Computed values

## Sn3SeS5 (P3m1, No. 156), (0001)-plane biaxial strain: +0.75%
HSE06+D3(BJ) results
theoretical bandgap energy: 1.69 eV

## β-silicon nitride, -0.75% axial strain in the [11-20] direction
r2SCAN results
theoretical bandgap energy: 4.95 eV
observed: unstrained Si3N4 (amorphous): band gap = 5.0 eV (approximate value)

## ordered Sn0.5Ge0.5S2 (I-4, No. 82), (100)-plane biaxial strain: +1.5%
HSE06 results
remark: without LO-TO splitting
highest optical phonon frequency at Γ: 397 cm^-1

## ordered Sn0.25Si0.75 (P-4m2, No. 115)
PBEsol+SOC results
remark: without LO-TO splitting
highest optical phonon frequency at Γ: 453 cm^-1

## Si4CGe3 (P3m1, No. 156)
r²SCAN+rVV10 results
heat of formation: 0.29 eV per atom

## MgCu2Sn (Fm-3m)
mBEEF results
heat of formation: -0.11 eV per atom

## Ca2Pb3O8 (C2/m, No. 12)
PBEsol results
low-frequency dielectric constant: 11.9

## IrAl3 (Cmcm)
HSE06 results
average volume per atom: 15.0 Å³ per atom

## Li2O (lithium oxide) (Fm-3m, No. 225), +3% axial strain in the [111] direction
PBEsol results
effective mass of electrons: 0.51 m0

## Au2SiSe3 (Cc, No. 9)
r2SCAN results
heat of formation: -0.21 eV per atom

## GeZr2S3Se3 (P3m1, No. 156), (10-10)-plane biaxial strain: +0.75%
r²SCAN+rVV10 results
strain-induced change in total energy: 0.654 meV per atom
average in-plane stress (σ_xx + σ_yy)/2 (tensile > 0): 0.594 GPa

## 1T-silicon ditelluride (P-3m1, No. 164), fixed AsTe2 cell
PBEsol results
ρλ product along [001]: 8.250 10⁻¹⁶ Ω m²

## Pt5Au (P4/mmm, No. 123)
TPSS results
DOS near E_F (about ±0.2 eV): 1.500 states/eV per atom

## NaKS (P4/nmm, No. 129)
HSE06 results
heat of formation: -0.93 eV per atom

## thortveitite-type indium disilicate
r2SCAN results
low-frequency dielectric constant: 8.7

## Cd3Pt4Al (I4/mmm, No. 139)
HSE06 results
DOS near E_F (about ±0.2 eV): 0.199 states/eV per atom